First-principles data

Calculations on Ta₂NbIr (Fm3̄m) with TPSS yield a formation energy of -0.39 eV atom⁻¹.
With HSE, we obtain for WRu2Ag (Cmcm) (on the lattice of WRu2Ir) a calculated bandgap of 0.00 eV.
Calculations on CdMg₃Se₃Te (R3m) with revTPSS yield a cell volume per atom of 28.8 Å³ per atom.
With r2SCAN+D3(BJ), we obtain for In₃GaSe₂S₂ (R3m) (biaxially strained by +1% in the (0001) plane) a calculated minimum vertical band gap of 0.914 eV.